Computed values

IrNb2O8W in Cmm2; vdW-DF-cx (remark: doubtful); density of states within about 0.4 eV of the Fermi level 0.332 states/eV per atom
W2Re2S3Te5 in Pm; rev-vdW-DF2; mean distance from the Re site to its 6 nearest neighbours 2.616 Å